Q: What does r2SCAN+rVV10 give for the reaction Br* + H* → HBr(g) (recombinative desorption) at facing atoms of two dimer rows (Ge-Br and Ge-H) on otherwise H-covered Ge(001) with a (2×1) reconstruction (2.56 nm² supercell)?
A: The E_ZPE(TS) − E_ZPE(initial state) is -0.07 eV.

Q: What does r2SCAN give for an O atom (bonded to 2 Ga and 1 Zn; 2.80 Å from the defect) at an O vacancy holding two H (charge 0; as two H on metals; the missing O was bonded to 1 In and 3 Zn; nearest metals Zn at 1.8 Å, In at 1.9 Å, Zn at 2.0 Å, Zn at 3.2 Å and Zn at 3.2 Å) in amorphous InGaZnO4 of low density (4.75 g/cm³) (remark: such values missed their lab check; a learned potential made the glass; includes a lasting rearrangement of the glass; the sign means little, as η is near 1)?
A: The ¹⁷O quadrupole coupling C_Q (eQV_zz/h) is 4.77 MHz and the quadrupole asymmetry parameter η is 0.97.

Q: What does harmonic transition-state theory on rev-vdW-DF2 give for the reaction Rh(EtCp)(cod)* → Rh(EtCp)* + cod* on Rh(211) (cod: 1,5-cyclooctadiene) (remark: this method missed its lab check on barriers; the barrier may be far too high, as the path may not begin at the reactant's lowest pose; DFT didn't follow the whole path)?
A: The log10 of the reactive sticking coefficient at 300 °C is 0.0.

Q: What does r2SCAN give for polar o-ZrO2 with 12.5% of the cations replaced by Sc and 3.12% of the O sites left vacant as compensation ((111) film under 0% biaxial strain, one quasirandom Zr28Sc4O62 supercell, lowest of the unconstrained polarization-reversal paths found, 32 f.u. reversed) (remark: not checked against measurements; the polar phase is strongly distorted)?
A: The switching barrier Eb is 10.7 meV per formula unit.